First-principles data

When NaSi2As2 [C2/m] is calculated with r²SCAN, the shear modulus is 13 GPa and the Young's modulus is 37 GPa.
When MgAlB4 [P6/mmm] is calculated with GGA-PBE, the shear modulus is 130 GPa and the Young's modulus is 311 GPa.
We ran r²SCAN on SrRhCuP2 [P4/nmm] and found that its shear modulus is 36 GPa and its Young's modulus is 93 GPa.
We ran GGA-PBE on Mn3Fe [P63/mmc] and found that its shear modulus is 141 GPa and its Young's modulus is 357 GPa.
When TiV2C3 [P63/mmc] is calculated with r²SCAN, the shear modulus is 217 GPa and the Young's modulus is 523 GPa.
We ran GGA-PBE on alpha-LiGaO2 and found that its shear modulus is 73 GPa and its Young's modulus is 182 GPa.
We ran r²SCAN on EuRh2Si2 [I4/mmm] and found that its shear modulus is 86.2 GPa and its Young's modulus is 209 GPa.
When UOs [I213] is calculated with r²SCAN, the shear modulus is 21 GPa and the Young's modulus is 62 GPa.